| compound | symmetry | system | method | remark | result |
|---|---|---|---|---|---|
| methylated silica glass (SiCOH) with three Si atoms for every two methyl groups (simulation cell Si27C18O45H54) | - | reaction Si-CH3 + H2O → Si-OH + CH4 of one molecule with one Si-CH3 bond, at one 1.83 Å Si–C linkage selected for a low-energy saddle point, target Si bonded to 3 O and 1 C, leaving C to 3 H and 1 Si, with Si–C–X angles of 110°, 111° and 113° | r2SCAN on r2SCAN+rVV10 geometries | not checked against measurements; the glass is a bond-switching model | relative energy ΔE of the reactant complex (free gas + empty glass = 0) -0.26 eV |
| LuRu | Pm-3m, #221 | cell and coordinates from the r²SCAN meta-GGA | r2SCAN with spin–orbit coupling | - | specific Sharvin conductance, (001) plane 0.985 ×10¹⁵ S/m²; specific Sharvin conductance, (110) plane 1.09 ×10¹⁵ S/m²; specific Sharvin conductance, (111) plane 1.11 ×10¹⁵ S/m² |
| Al(CH3CH(CH2)CH3) adsorbed on Al/Ir-terminated IrAl(110) | - | - | rev-vdW-DF2 | this method missed its lab check | formation energy, ΔE_form, using solid Al, CH4 gas and H2 gas as references 0.51 eV |
| one Bi atom on free-standing monolayer 1H-WSe2 with two Se vacancies, one in each face and as close as they can be | - | where it lands | r2SCAN+rVV10 | - | Bader charge on the Bi atom 0.18 e; atomic moment of bismuth by Hirshfeld analysis 0.28 Bohr magnetons; net magnetic moment (spin) 1 Bohr magnetons; shortest Bi-W distance 2.86 Å |
| reaction Ru(PhEt)* + O* → Ru(cyclo[C(CHCH3)CHCHCHCHCH])* + OH* on Ru(10-11) | - | PhEt: ethylbenzene | r2SCAN+rVV10//rev-vdW-DF2 | the same calculation in rev-vdW-DF2 missed its lab check; the barrier may be too low, as DFT didn't follow the whole path | energy barrier measured from the isolated adsorbed reactants 1.26 eV |
| single Cu adatom on bare α-quartz SiO2(0001), closed by siloxane bridges | - | - | transition-state theory on r2SCAN+rVV10 | this method missed its lab check on barriers; the prefactor is assumed, and may be tenfold off; only a scale, as the barrier is under 3 kT | rate constant k_hop(100 °C) per path, easiest direction 4.4e+11 s⁻¹; rate constant k_hop(250 °C) per path, easiest direction 1.4e+12 s⁻¹; rate constant k_hop(400 °C) per path, easiest direction 2.9e+12 s⁻¹ |
| an isolated pair of neutral Mg and Kr atoms | - | lowest electronic state found | scalar-relativistic r2SCAN | - | E(HOMO) at a distance of 0.5 Å -2.52 eV; E(HOMO) at a distance of 0.6 Å -1.40 eV; E(HOMO) at a distance of 0.7 Å -1.90 eV; E(HOMO) at a distance of 0.8 Å -3.10 eV; E(HOMO) at a distance of 0.9 Å -3.19 eV; E(HOMO) at a distance of 1 Å -3.31 eV |
| electron-impact ion-pair formation from gas-phase ReO2F giving ReO2⁺ and F⁻ | - | - | B2GP-PLYP-D3(BJ)//ωB97X-D3(BJ) | not checked against measurements; a ground state's spin is unsure | thermochemical reaction threshold ΔE(0 K) 11.75 eV |
| surface reaction SiCl2N(CH3)2(ads) → SiClN(CH3)2(ads) + Cl(ads) on C49-TiSi2(021) with Si termination (lattice parameters a < c < b) | - | - | r2SCAN+rVV10//rev-vdW-DF2 | not checked against measurements | reaction energy relative to isolated adsorbed species, without coadsorbate interactions -0.78 eV |
| gas-phase dissociative ionization e⁻ + ZrCp(NMe2) → ZrCp⁺ + NMe2 + 2 e⁻ | - | - | B2GP-PLYP-D3(BJ)//ωB97X-D3(BJ) | not checked against measurements | thermochemical reaction threshold ΔE(0 K) 9.34 eV |
| the reaction IrH(CO)4(g) → Ir(s) + 4 CO(g) + 1/2 H2(g) | - | - | r2SCAN+rVV10//rev-vdW-DF2 | this method missed its lab check, putting depositions too far uphill | electronic reaction energy ΔEr 2.79 eV; reaction free energy at 200 °C with each gas at 1 bar 0.32 eV; reaction free energy at 300 °C with each gas at 1 bar -0.15 eV; reaction free energy at 400 °C with each gas at 1 bar -0.61 eV |
| gas-phase reaction Zr(NEtMe)(OMe)3 → Zr(OMe)3 + NEtMe | - | - | ωB97M(2)//PBE0-D3(BJ) | not checked against measurements | enthalpy of bond dissociation at 298 K 356.6 kJ/mol |